{"formula": "Na₂HgSnS₂Te₂", "sg": "Fmm2, no. 42", "case": "+1% [001] uniaxial strain", "xc": "HSE06 hybrid DFT", "first-shell Na bond distance (max.) [Å]": 2.741}
{"formula": "Na₂H₁₆SO₁₂", "sg": "P1̄, no. 2", "case": "(001) biaxial strain, ε = +0.75%", "xc": "HSE06+D3", "first-shell Na bond distance (max.) [Å]": 2.614}
{"formula": "ordered NaSi₀.₇₅Ge₀.₂₅", "sg": "Pmm2, no. 25", "case": "(010) biaxial strain, ε = -1%", "xc": "r2SCAN meta-GGA", "first-shell Na bond distance (max.) [Å]": 3.784, "ε⊥ (normal to the (010) plane) [%]": 0.653}
{"formula": "LaNa2BiS4", "sg": "P-1", "case": "-3% uniaxial strain along [001]", "xc": "r2SCAN meta-GGA", "first-shell Na bond distance (max.) [Å]": 3.065, "mean transverse strain ε_trans [%]": 0.680}
{"formula": "O'3-NaNiO2", "sg": "C2/m", "case": "+0.75% biaxial strain in the (001) plane", "xc": "r2SCAN meta-GGA", "first-shell Na bond distance (max.) [Å]": 2.348, "ε⊥ (normal to the (001) plane) [%]": -0.441}